DFT results

SevenNet-0+D3(BJ) (machine-learned potential) predicts that BaPbTi2O6 (space group I4mm) has an E_f of -2.82 eV/atom.
PBE predicts that Ag2AlF5 (space group P4/mmm) (remark: doubtful) has a harmonic average of the effective mass of holes over crystal directions of 2.276 m_0.
LDA gives a (110)-oriented rock-salt NaBr surface (space group Fm-3m) (10.5 Å thick) an ionisation energy of 6.05 eV.
HSE06@PBE predicts that a (10-10)-oriented MgCd2Se3 surface (space group P63mc) (3.8 Å thick) has a computed band gap of 2.84 eV.
GFN1-xTB (tight binding) gives the neutral Nb_Mo defect in NbMoSe4 (space group P-6m2) (cell size N_atoms = 24) a mean density of states in a window of roughly ±0.4 eV centred on EF of 0.735 states/eV per atom.
r2SCAN+D3(BJ) gives a (001)-oriented Na2Be2O3 surface (space group P21/c) (4.9 Å thick) a surface formation energy of 1.14 J/m^2.
PBE predicts that a neutral Cu interstitial in WReO6 (space group P4/mmm) (32-atom cell) has a mean density of states in a window of roughly ±0.4 eV centred on EF of 0.256 states/eV per atom.
LDA predicts that a (101)-oriented VSb2 surface (space group I4/mcm) (6.3 Å thick) (remark: doubtful: it includes the strain energy of another functional's geometry) has a surface formation energy of 0.96 J/m^2.
rev-vdW-DF2 gives a two-dimensional crystal of Si3C5 (space group Cm) (number of layers: 2) a cleavage energy Ecl of 0.45 J/m^2.
r2SCAN predicts that a (110)-oriented HfTiC2 surface (space group P4/mmm) (8.9 Å thick) has a mean density of states in a window of roughly ±0.2 eV centred on EF of 0.143 states/eV per atom.
vdW-DF2 predicts that the neutral H_i defect in Mg (space group Fm-3m) (cell size N_atoms = 36) has a mean density of states in a window of roughly ±0.4 eV centred on EF of 0.442 states/eV per atom.
WC predicts that RuCuAl4 (space group I422) has a mean density of states in a window of roughly ±0.4 eV centred on EF of 0.492 states/eV per atom.
PBE predicts that a (100)-oriented YNi2Si2 surface (space group I4/mmm) (3.9 Å thick) has a vacuum work function of 4.33 eV.
PBE predicts that a (10-10)-oriented MgTe surface (space group P63mc) (12.0 Å thick) has a CBM depth below vacuum of 3.68 eV.
PBEsol predicts that Ti3CN2 (space group Immm) has a mean interatomic distance between carbon and its 6 nearest neighbouring atoms of 2.110 Å.
LDA predicts that Rh2CoNiTiAl3 (space group Amm2) has a mean density of states in a window of roughly ±0.4 eV centred on EF of 0.604 states/eV per atom.
PBEsol predicts that Pt substituting for Ni in B2 NiMn (space group Pm-3m) (1 in 16) has an a-axis lattice constant of 2.884 Å, an average of the 8 shortest interatomic distances from the doping site of 2.562 Å and a volumetric strain based on volume per atom of 1.535 %.
rev-vdW-DF2 predicts that a neutral Mo-on-Se antisite (next to 3 Mo) in WMoSe4 (space group P-6m2) (24-atom cell) has an average nearest-neighbor outward relaxation at the defect site of -0.061 Å and a max. displacement of host atoms of 0.062 Å.
PBE predicts that the neutral Al_As defect (site 3 of 4) in Ga5AlAs6 (space group R3) (48-atom supercell, referenced to the pure elements) has an energy of formation of 2.74 eV.
rev-vdW-DF2 predicts that a sheet of Ge4S2SeTe (space group Pm) (1 layer) has a CBM depth below vacuum of 3.51 eV.
PET-OMAD-S (machine-learned potential) predicts that Al6N3As2P (space group P31m) has a bulk modulus B0 of 106 GPa.
PBE predicts that the (100) surface of GeSiO4 (space group Pmn21) (7.0 Å film) (remark: doubtful: it includes the strain energy of another functional's geometry) has a surface formation energy of 2.17 J/m^2.
PBE gives Mn3Co3AsSb2 (space group P-62m) a theoretical density of 8.372 g/cm³, an average nearest-neighbour interatomic distance of 2.455 Å, an a-axis lattice constant of 6.418 Å, a c of 3.670 Å and a mean interatomic distance between antimony and its 3 nearest neighbouring atoms of 2.497 Å.
PBE gives the (001) surface of GeSi2 (space group C2/m) (22.5 Å film, hydrogen-capped) a computed smallest direct gap of 0.543 eV.
PBEsol predicts that Mg4AsCl5 (space group P-62m) has a c44 of 15.82 GPa and a polycrystalline Poisson's ratio ν (Hill average) of 0.355.
PBEsol gives LuScSi2O7 (space group C2) a bulk modulus B0 of 157 GPa.
PET-OMat-S (machine-learned potential) gives Ba2Mg4Pb3Sb (space group P-4m2) (remark: doubtful: the cell and its end members may not have kept one structure) a formation energy referenced to the P4/nmm phases of BaMg2Pb2 and BaMg2Sb2 of 17.49 meV/atom.
PBE gives a (100)-oriented Pt2Pd3 surface (space group C2/m) (8.1 Å thick) a surface formation energy of 1.55 J/m^2.
PBEsol gives a (100)-oriented Pb2SnTiO6 surface (space group I4/m) (8.5 Å thick) a CBM depth below vacuum of 4.23 eV.
HSE06 predicts that a (11-20)-oriented SnGe2Se3 surface (space group P3m1) (8.0 Å thick) has a CBM depth below vacuum of 3.90 eV.
PW91 gives chalcopyrite MgSiN2 (space group I-42d) (remark: doubtful: it includes the strain energy of another functional's geometry) an E_f of -1.19 eV/atom.
WC gives In2GaTe3 (space group P-3m1) a mean density of states in a window of roughly ±0.4 eV centred on EF of 0.449 states/eV per atom.